Calculated properties

Compound & System & Theory & Remark & Result \\
\hline
hydroxylated m-HfO₂(1̄11) slab, 2.3 OH nm⁻² terminal and 2.3 OH nm⁻² bridging & recoil ejection of H from the surface, 1.31 nm² slab at 0 K, outermost H launched along the outward normal, 1 bond to substrate O & r2SCAN molecular dynamics & not checked against measurements & estimated outward kinetic energy E_k retained by the hydrogen atom after ejection by a recoil of 5.892 eV 0.17 eV; estimated outward kinetic energy E_k retained by the hydrogen atom after ejection by a recoil of 7.362 eV 1.86 eV \\
amorphous SiO2 with 1.4 free OH per nm² & etch step (*O)3Si(OH) + HF(g) + HF(g) → (*O)2SiF(OH) + *OH + HF(g) (HF breaking the Si-O back bond, with a second HF as the proton's relay), at the Si that starts bonded to O at 1.62, O at 1.63, O at 1.65 and O at 1.66 Å, whose 1.66 Å bond breaks, 1.45 nm² cell & transition-state theory on rev-vdW-DF2//r2SCAN+rVV10 & r2SCAN+rVV10 missed its lab check on barriers; a higher saddle may lie on the way; one patch of a glass that a learned potential made; one site of one small amorphous model; the barrier may be largely the molecule's release from another site; the surface is metastable, as it has a lower form & base-10 logarithm of the first-order rate constant in s⁻¹ for reaction of the adsorbed reactant at 25 °C -3.0; base-10 logarithm of the first-order rate constant in s⁻¹ for reaction of the adsorbed reactant at 250 °C 3.9 \\